DFT results

trigonal ordered AlAs0.5Sb0.5 in P3m1, +1% biaxial strain in the (0001) plane; MACE-MPA-0 (machine-learned potential); energy relative to the unstrained structure: 1.879 meV/atom; average of the two in-plane principal stresses (tension taken as positive): 1.117 GPa
anatase TiO2, -0.75% uniaxial strain along [100]; PBEsol; energy relative to the unstrained structure: 0.462 meV/atom; uniaxial stress (tension positive): -1.756 GPa